{"compound": "orthorhombic GdLuCo2Si2", "space_group": "No. 74", "method": "MACE-MPA-0 (machine-learned potential)", "θD from elastic constants [K]": 338.1}
{"compound": "monoclinic GaAl2N2P", "space_group": "No. 8", "method": "PET-MAD-S 1.6 (machine-learned potential)", "θD from elastic constants [K]": 670.0}
{"compound": "trigonal GaAl2Sb3", "space_group": "No. 156", "method": "GGA-PBEsol", "θD from elastic constants [K]": 271.1}
{"compound": "orthorhombic YRhC2", "space_group": "No. 38", "method": "GGA-PBEsol", "θD from elastic constants [K]": 478.2}
{"compound": "orthorhombic TiMo5AlAg", "space_group": "No. 25", "method": "GGA-PBEsol", "θD from elastic constants [K]": 421.3}
{"compound": "trigonal YAgS2", "space_group": "No. 156", "method": "GGA-PBEsol", "θD from elastic constants [K]": 237.2}
{"compound": "hexagonal K2ZrH6", "space_group": "No. 189", "method": "HSE", "θD from elastic constants [K]": 436.4}
{"compound": "tetragonal Ti2WCu", "space_group": "No. 123", "method": "GGA-PBEsol", "θD from elastic constants [K]": 338.8}